Computed values

bare Cu(111), N atom (bonded to 2 C and Sb, and to Cu of the surface; one of 2 alike) of intact adsorbed Sb(NMe2)3, coverage 1.14 per nm² by PBEsol ΔSCF on r2SCAN+rVV10 geometries (remark: not checked against measurements) → core-level N 1s binding-energy shift (relative to N bonded to 2 C and Sb in gaseous Sb(NMe2)3, after adding the adsorbate-free surface's work function) -0.92 eV
tetragonal P42/nmc Hf0.5Zr0.5O2 with Ca and W substituting 3.12% and 3.12% of the cations, respectively, no applied stress, one SQS realization with cell contents Hf15Zr15CaWO64 by PBEsol (remark: not checked against measurements) → average ion-clamped dielectric constant ε_∞ 5.38
reaction Ni(CH2CHCH2)(Cp)* → Ni(cyclo[CCHCHCHCH])(CH2CHCH2)* + H* on Ni/Si-terminated NiSi(111) precovered with 3.5 CH3 per nm², slab area 1.16 × 10⁻¹⁴ cm² per cell by RPBE//rev-vdW-DF2 (remark: the layer rearranges into a higher form than its reference, and a lower one may exist; the barrier may be far too high, as the path may not begin at the reactant's lowest pose; the reactant is unbound in this method, so this means little) → energy barrier for the surface reaction from the adsorbed initial state 1.46 eV
LiNbO3-type LiTaO3, Nb_{Ta} by r2SCAN with HSE06 band edges (remark: a further charge may be stable) → lower end of the stable charge-state range -1 e
bixbyite In2O3 (Ia-3), Zr on In's site next to interstitial F, charge +1, spin 1/2, on the In site with 6 O at a mean 2.19 Å, about C1 symmetry, nucleus: Zr with 6 O at 2.08 to 2.19 Å and 1 F at 2.09 Å, part of the defect, 2.14 Å from the atom with the most spin by HSE06 (remark: a lower, rearranged state exists; the isotropic part lacks core polarization) → ⁹¹Zr dipolar hyperfine term T (A∥ = a_iso + 2T) -0.41 MHz
rutile GeO2, clean (110) surface, ordered monolayer of the phosphonic acid C12H27O3P (R-PO(OH)2 → RPO3H* + H*, R = dodecyl, H* on a surface anion), grafting density 4.2 molecules/nm², 3 per simulation cell by r2SCAN+rVV10 on rev-vdW-DF2 geometries (remark: not checked against measurements; sensitive to the slab's thickness; not every molecule is bonded to the surface; a proton has passed between the heads, so the equation gives their average form) → reaction energy per molecule relative to the uncoated surface and gas-phase molecules (negative = favorable) -3.60 eV
bond scission in SiI3N(C(CH3)(NCH(CH3)2))(CH(CH3)2)* giving iPr-amd* + SiI3* on CoSi2(110) with mixed Co/Si termination, iPr-amd: N,N'-diisopropylacetamidinate by harmonic transition-state theory on r2SCAN+rVV10//rev-vdW-DF2 (remark: the same calculation in rev-vdW-DF2 missed its lab check on barriers) → log10 k_b (s⁻¹ per site, unit coverages) at 300 °C -18.2, log₁₀ of the surface reaction probability per collision from the gas phase at 300 °C -9.2
amorphous multicomponent oxide with In, Ga and Zn cations in a mole ratio of 3:1:2, O atom (bonded to 2 In and 1 Ga; 3.01 Å from the defect) at an O vacancy holding two H (charge 0; as two H on metals; the missing O was bonded to 1 In and 2 Zn; nearest metals Zn at 2.0 Å, In at 2.0 Å, Zn at 2.3 Å, In at 3.2 Å and Ga at 3.5 Å) by LAK on r2SCAN geometries (remark: such values missed their lab check; a learned potential made the glass) → ¹⁷O NMR quadrupolar coupling parameter C_Q 4.35 MHz
θ-Al2O3 (C2/m), interstitial H next to interstitial H, charge +1, spin 1/2, about C1 symmetry, nucleus: O with 1 H at 1.55 Å and 3 Al at 1.78 to 1.93 Å, 1.55 Å from the atom with the most spin by HSE06 (remark: this charge is never the stable one) → principal component of A(¹⁷O) with the smallest absolute value -98.6 MHz, principal component of A(¹⁷O) with the second-largest magnitude -98.9 MHz, largest-magnitude principal value of the ¹⁷O hyperfine tensor -188 MHz, core-polarization contribution to the ¹⁷O isotropic hyperfine coupling constant 23.5 MHz
the reaction Ir(MeCp)(cod)* + H* → Ir(cod)* + MeCpH* on Ir(100), MeCpH: 1-methylcyclopentadiene, cod: 1,5-cyclooctadiene by optB88-vdW//rev-vdW-DF2 (remark: the same calculation in rev-vdW-DF2 missed its lab check; the path may rise further; only an estimate, as no saddle converged) → E_a relative to separately adsorbed reactants 0.14 eV
hydrolysis of the Si–Ge bond in the SiGe cluster model Si(GeH3)(OH)2-GeH3 by H2O in aqueous solution, 6 additional explicit water molecules, pure water, associative mechanism by ωB97M-V/SMD//B3LYP-D4 (remark: this method missed its lab check) → ΔE_el(separated reactants → reactant complex) -53.0 kJ mol⁻¹, electronic energy of TS1 (Si–O bond formation) relative to the isolated reactants -0.6 kJ mol⁻¹, electronic energy of the first intermediate (adduct) relative to the separated reactants -6.8 kJ mol⁻¹, electronic energy ΔE_el of the second TS (H transfer with rupture of the Si–Ge bond) referenced to the infinitely separated reactants 6.1 kJ mol⁻¹, ΔE_elec of INT2 (bond broken, new group on the center) vs. separated reactants -9.3 kJ mol⁻¹, electronic energy change from the separated reactants to transition state 3 (hydrogen transfer) -9.6 kJ mol⁻¹
zinc-blende ZnS (F-43m), Ag on Zn's site next to Al on Zn's site, charge 0, atom: Ag with 4 S at 2.48 to 2.51 Å, part of the defect by r²SCAN → net Bader charge on Ag in the ground state 0.38 e
surface decomposition of CH3CHCHC* to CH3CCHC* + H* on the Al termination of Ni2Al3(10-11) by rev-vdW-DF2 → C-H bond length in the transition state (breaking bond) 1.59 Å, imaginary frequency of the transition state (magnitude, rigid slab) 1150 1/cm, net Bader charge of the adsorbate at the transition state -3.12 e, zero-point energy correction to the forward activation energy -0.21 eV
oxygen vacancy near the a-SiO2/β-Ga2O3(-201) interface, 6.1 Å into the β-Ga2O3 from interface 1, total charge +1, reaction: H in the O vacancy → the vacancy + H on a nearby anion by r2SCAN + transition-state theory with a kT/h prefactor (remark: one path at one site in one model; not checked against measurements) → decadic logarithm of the forward rate constant in 1/s, corrected for zero-point energy, at 125 °C -8.2, decadic logarithm of the forward rate constant in 1/s, corrected for zero-point energy, at 400 °C 0.6, base-10 logarithm of the reverse rate constant (s⁻¹) including zero-point energy at 125 °C 3.3, base-10 logarithm of the reverse rate constant (s⁻¹) including zero-point energy at 400 °C 7.5
C (Fd-3m), Mg on C's site next to Sn on C's site, charge +2, spin 1, about C3v symmetry, nucleus: C with 4 C at 1.53 to 1.55 Å, 2.37 Å from the atom with the most spin, mean of 3 alike by DD-PBE0 on HSE06 geometries (remark: probably depends on the cell's size) → isotropic HFCC for ¹³C 4.86 MHz, axial component b of the carbon-13 hyperfine tensor (A∥ = a + 2b) 1.58 MHz, site spin magnetisation (Voronoi-cell integration) 0.021 electrons
Ru (Fm-3m, #225), under uniaxial strain perpendicular to (100), in-plane lattice parameters fixed by r²SCAN → longitudinal elastic constant C_L in the small-strain limit 502 GPa
monoclinic ZrO2 (P21/c, #14), Os_{Zr}, charge -3, spin 1/2, about C1 symmetry, nucleus: O with 2 Zr at 2.03 to 2.18 Å and 1 Os at 2.09 Å, 2.09 Å from the atom with the most spin by r2SCAN on HSE06 geometries (remark: this charge is never the stable one) → electric quadrupole interaction constant eQV_zz/h of O-17 -2.47 MHz, site spin magnetisation (Voronoi-cell integration) 0.013 electrons
amorphous multicomponent oxide with In, Ga and Zn cations in a mole ratio of 1:4:1, In atom (with a share of the trapped electrons; neighbours O at 2.07, 2.19, 2.24 and 2.32 Å; nearest metal Ga at 2.61 Å; 3.93 Å from the defect) at interstitial H (charge -1; as a hydroxyl; nearest metals Ga at 2.3 Å, Ga at 2.4 Å, Ga at 2.6 Å, Ga at 2.7 Å and Ga at 2.8 Å) by LAK ΔSCF on r2SCAN geometries (remark: not checked against measurements; a learned potential made the glass; metals trap two of the electrons, and in HSE06 such forms are almost never as stable as charge +1; includes a lasting rearrangement of the glass; without the cell's charged background, about 0.2 eV higher per unit of positive charge) → In 3d core-level shift (CLS) from the mean In binding energy in the pristine film -0.58 eV
low-cristobalite SiO2 (101) facet terminated by single silanols at 4.9/nm², surface O atom (bonded to H and Si, and to Zn of the adsorbate; 0.1 Å above the adsorbate-free surface's top heavy atom) beside the adsorbed product of the step O-ZnCl* + H → O-Zn* + HCl (earlier: ZnCl2 binds at O-H and loses Cl as HCl), adsorbed at an areal density of 0.61/nm² by r2SCAN on r2SCAN+rVV10 geometries (remark: the product may have lower forms) → net Bader charge of the oxygen atom in the ground state -1.42 e, Bader charge of O with the core hole (hole charge included) -0.95 e
a free-standing (-111) film of 6 cation layers cut from monoclinic (P21/c) Hf0.5Zr0.5O2, Hf and Zr in alternate planes, bare, doped with 1 Ca for Hf and 1 O vacancy per 44 Å² cell, dopants in the second cation layer by r2SCAN+rVV10 (remark: this method missed its lab check; includes a move of the O vacancy to the surface) → E(Ca at site) − E(Ca at mid-film), negative if favorable -1.001 eV per Ca
Si2 V1 (P6222, #180), B_{i} migration, parallel to [001], where diffusion is fastest, B2H6 and H2 partial pressures of 1 bar each, dilute-solution approximation, ignoring compound formation by r2SCAN + harmonic transition-state theory (remark: not checked against measurements; reaching this path from the most stable site may cost more; beyond the dilute limit, so only a formal value) → common logarithm of the permeability coefficient in atoms per metre per second at 800 °C 10.6
low-density a-InGaZnO4 model with ρ = 5.24 g·cm⁻³, metal atom (of those within 4 Å) whose 1s level changes most at interstitial H (charge +1) by HSE06 ΔSCF on r2SCAN geometries (remark: not checked against measurements; a learned potential made the glass; without the cell's charged background, about 0.2 eV higher per unit of positive charge; some sites aren't minima in HSE06; some sites include a lasting rearrangement of the glass) → mean shift in Ga 2p core-electron binding energy (ΔCEBE) across 13 sites where the atom is gallium, measured from that element's average in the defect-free film 0.29 eV, Ga 2p CLS (min. of 13 Ga sites, site BE minus average Ga BE in the defect-free film) -0.03 eV, Ga 2p BE shift vs. the defect-free film's Ga mean (highest of 13 sites occupied by Ga) 0.69 eV
gas-phase oxidative addition RhCp + HF → RhHCpF by PW6B95-D3(BJ)//ωB97X-D3(BJ) (remark: the same calculation in ωB97M-V missed its lab check on activation energies) → TS enthalpy relative to isolated reactants (triplet surface, T = 298 K) 44.3 kJ mol⁻¹
Cl adatom added to Al/Ni-terminated NiAl(110) precovered with Cl at 7.5 nm⁻², slab area 0.94 × 10⁻¹⁴ cm² per cell by optB88-vdW//rev-vdW-DF2 (remark: the same calculation in rev-vdW-DF2 missed its lab check on clean surfaces) → ΔE_ads (negative for stable adsorption) -3.60 eV, weakening of adsorption relative to the clean surface (positive if weaker) -0.31 eV
NH3-aided hydrolytic Si-O bond rupture in Si(OH)3-OGe(OH)3 in water, a cluster model of SiGe's oxide, 3 additional explicit water molecules, 1 M etchant, associative mechanism by ωB97M-V/C-PCM//B3LYP-D4 (remark: this method missed its lab check) → free energy of activation ΔG_act (25 °C, max. rise from reactants or any prior minimum) 61.0 kJ mol⁻¹, log10 of the Eyring rate constant per bond (s⁻¹) at 25 °C and 1 M etchant 2.1
MoCl5 adsorbed on Mo(110) with a precoverage of 10.7 CO nm⁻², slab area 1.12 × 10⁻¹⁴ cm² per cell by rev-vdW-DF2 (remark: this method missed its lab check on clean surfaces; an adsorbed state may be short-lived; only a state on top of the layer, and a chemisorbed one may have been missed; it may split as it lands) → ΔE_ads (negative for stable adsorption) -0.39 eV
bilayer of BiTeBr (Te-Bi-Br from the bottom) on BiTeBr (Br-Bi-Te from the bottom) in AcB CbA stacking, atomic planes listed from the bottom, A/B/C for anions and a/b/c for cations by rev-vdW-DF2 (remark: not checked against measurements; sensitive to the choice of valence shells) → interlayer separation measured between the facing planes of atoms 3.250 Å
wurtzite AlN (P63mc), C on N's site next to C on N's site, in its lowest form at each charge by r²SCAN (remark: the spin is unsure; not checked against measurements) → (2+/0) CTL above the VBM 0.78 eV, pressure coefficient of ε(+2/0) − E_V -18 meV/GPa, pressure coefficient of the (+2/0) transition level relative to the conduction band, as depth below the CBM 60 meV/GPa
rhombohedral InGaZnO4 (R3m) with Ta substituting for 11.1% of the Zn (1.4×10²¹ dopants per cm³), Ga and Zn on separate crystal planes, periodically arranged neutral dopants, cell fixed to the undoped r2SCAN one, site point group m, spin-orbit interaction omitted by HSE06 on r2SCAN geometries (remark: not checked against measurements; another form is close in energy, and other methods may prefer it) → penetration of the Fermi level into the conduction band of the impurity-free host with as many electrons in a uniform positive background 2.001 eV
gaseous Co(CF3)(CO)4, name: tetracarbonyl(trifluoromethyl)cobalt by ωB97M-V//ωB97X-D3(BJ) (remark: not checked against measurements; the double hybrid and the other functionals disagree) → vertical IP 8.81 eV, AIE 7.91 eV, vertical EA 0.31 eV, adiabatic electron affinity EA_ad 1.12 eV, vertical detachment energy of the anion 2.18 eV
hexagonal La2O3, (Si_{La}–N_{O}) defect complex, net charge 0, at the O lattice position having 4 La atoms 2.37 to 2.45 Å away by r²SCAN → Bader charge on a single O atom at 2.1 Å from the defect centre -1.52 e, O Bader charge averaged over 2 atoms located 2.2 Å from the center of the defect -1.56 e, Bader charge on a single La atom at 2.8 Å from the defect centre 2.05 e, La Bader charge averaged over 2 atoms located 3.1 Å from the center of the defect 2.07 e, O Bader charge averaged over 2 atoms located 3.4 Å from the center of the defect -1.40 e, Bader charge on a single O atom at 3.5 Å from the defect centre -1.36 e
SiC (F-43m), under a constant hydrostatic pressure of 8 GPa, in tension along [100], other stresses relaxed, stress and strain counted from the hydrostatic state by RPBE → σ_true (tension, ε = 15%) 55.2 GPa, σ_true (tension, ε = 17.5%) 63.9 GPa, σ_true (tension, ε = 20%) 72.1 GPa, σ_true (tension, ε = 22.5%) 79.7 GPa, σ_true (tension, ε = 25%) 86.4 GPa, σ_true (tension, ε = 27.5%) 92.0 GPa